Simulation summary

| Compound | Theory | H-Ge distance (broken bond, in the product) [Å] | H-Ge Mayer bond order (broken bond, in the product) | H-O distance (new bond in the product) [Å] | H-O Mayer bond order (new bond in the product) | Ge-O distance (new bond in the product) [Å] | Ge-O Mayer bond order (new bond in the product) |
|---|---|---|---|---|---|---|---|
| the gas-phase addition OsO4 + GeH4 → OsO2(GeH3O)(OH) | ωB97X-D3(BJ) | 3.81 | 0.00 | 0.98 | 0.94 | 1.81 | 0.90 |